formula & case & theory & remark & result \\
\hline
Ga-Zn-O in the amorphous phase (Ga:Zn at. ratio 1:2) & O atom (bonded to 1 Ga and 3 Zn; 3.46 Å from the defect) at interstitial H (charge -1; as a hydroxyl; nearest metals Ga at 2.4 Å, Zn at 2.4 Å, Zn at 2.5 Å, Zn at 2.6 Å and Zn at 2.7 Å) & r²SCAN & such values missed their lab check; a learned potential made the glass; metals trap two of the electrons, and in HSE06 such forms are almost never as stable as charge +1 & ¹⁷O quadrupolar coupling constant C_Q 1.89 MHz; electric-field-gradient (EFG) asymmetry η 0.63 \\
amorphous oxide with a metal composition of In:Ga:Zn = 2:3:1 & O atom (bonded to 1 Ga and 2 Zn; 2.96 Å from the defect) at an O vacancy (charge 0; the missing O was bonded to 2 In and 1 Ga; nearest metals Ga at 1.5 Å, In at 1.7 Å, In at 2.5 Å, Ga at 2.8 Å and Zn at 3.1 Å) & LAK on r²SCAN geometries & such values missed their lab check; a learned potential made the glass & ¹⁷O quadrupolar coupling constant C_Q 5.26 MHz \\
amorphous In-Ga-Zn oxide (In:Ga:Zn = 1:4:1) & O atom (bonded to 1 In and 2 Ga; 3.88 Å from the defect) at an O vacancy (charge +2; the missing O was bonded to 3 Ga; nearest metals Ga at 1.6 Å, Ga at 2.3 Å, Ga at 3.0 Å, Ga at 3.2 Å and Ga at 3.3 Å) & r²SCAN & such values missed their lab check; a learned potential made the glass; includes a lasting rearrangement of the glass & ¹⁷O quadrupolar coupling constant C_Q 5.86 MHz; electric-field-gradient (EFG) asymmetry η 0.34 \\
Ga-Zn-O in the amorphous phase (Ga:Zn at. ratio 2:1) & O atom (bonded to 2 Ga; 3.70 Å from the defect) at an O vacancy (charge +2; the missing O was bonded to 2 Ga and 1 Zn; nearest metals Ga at 1.8 Å, Zn at 2.3 Å, Ga at 2.4 Å, Ga at 3.1 Å and Ga at 3.1 Å) & LAK on r²SCAN geometries & such values missed their lab check; a learned potential made the glass & ¹⁷O quadrupolar coupling constant C_Q -5.24 MHz \\
In-Zn-O in the amorphous phase (In:Zn at. ratio 1:5) & O atom (bonded to 4 Zn at 1.94 to 2.05 Å), quenched, defect-free, sample ID 4 & r²SCAN & such values missed their lab check; a learned potential made the glass & ¹⁷O quadrupolar coupling constant C_Q 4.31 MHz; electric-field-gradient (EFG) asymmetry η 0.24 \\
In-Zn-O in the amorphous phase (In:Zn at. ratio 2:1) & O atom (bonded to 3 In and 1 Zn at 1.97 to 2.37 Å), quenched, defect-free, sample ID 7 & r²SCAN & such values missed their lab check; a learned potential made the glass & ¹⁷O quadrupolar coupling constant C_Q -3.64 MHz; electric-field-gradient (EFG) asymmetry η 0.86 \\
Ga-Zn-O in the amorphous phase (Ga:Zn at. ratio 1:5) & O atom (bonded to 1 Ga and 3 Zn at 1.83 to 2.04 Å), quenched, defect-free, sample ID 6 & HSE06 on r²SCAN geometries & such values missed their lab check; a learned potential made the glass & ¹⁷O quadrupolar coupling constant C_Q 2.83 MHz \\
amorphous oxide with a metal composition of In:Ga:Zn = 10:1:1 & O atom (bonded to 4 In at 2.12 to 2.30 Å) (the higher in coupling of 2 such), quenched, defect-free, sample ID 7 & HSE06 on r²SCAN geometries & such values missed their lab check; a learned potential made the glass & ¹⁷O quadrupolar coupling constant C_Q 1.48 MHz \\